First-principles data

Y$_{4}$CuZn$_{2}$Ga (R-3m), (11-20) surface plane, 12.4 Å thin film; r2SCAN; surface energy γ 1.1 J/m2
ordered Mg$_{0.6}$Zn$_{0.4}$ (Immm), (100) surface plane, 8.8 Å thin film; LDA; surface energy γ 1.0 J/m2
Pt6Ni5Si (Cmmm), (010) surface, 5.8 Å film; r2SCAN+rVV10; surface energy γ 2.6 J/m2
KCuS (Pnma), (001) surface plane, 15.5 Å thin film; r2SCAN+D3(BJ)-ATM; surface energy γ 0.4 J/m2
ScZr5Ru4 (P4/mmm), (110) surface, 9.2 Å film; PBEsol; surface energy γ 1.9 J/m2
Nb$_{5}$In (P4/mmm), (110) surface plane, 4.8 Å thin film; HSEsol+SOC (remark: doubtful: it includes the strain energy of another functional's geometry); surface energy γ 2.2 J/m2
Ca$_{2}$YAg (P4mm), (110) surface plane, 5.2 Å thin film; r2SCAN+SOC (remark: doubtful: it includes the strain energy of another functional's geometry); surface energy γ 0.7 J/m2
aluminum diboride (AlB$_{2}$) (P6/mmm), (10-11) surface plane, 14.2 Å thin film; HISS (remark: doubtful: it includes the strain energy of another functional's geometry); surface energy γ 1.7 J/m2
Y$_{4}$ZnGa$_{3}$ (Imm2), (010) surface plane, 6.4 Å thin film; MACE-MPA-0 (machine-learned potential); surface energy γ 1.2 J/m2
Ru$_{3}$RhAl$_{4}$ (I4/mmm), (100) surface plane, 10.5 Å thin film; LDA (remark: doubtful: it includes the strain energy of another functional's geometry); surface energy γ 2.8 J/m2
La$_{6}$CSb$_{2}$ (Fm-3m), (111) surface plane, 5.8 Å thin film; PBEsol; surface energy γ 0.7 J/m2
MgH$_{2}$OCl$_{2}$ (Pnma), (100) surface plane, 8.8 Å thin film; PBEsol; surface energy γ 0.2 J/m2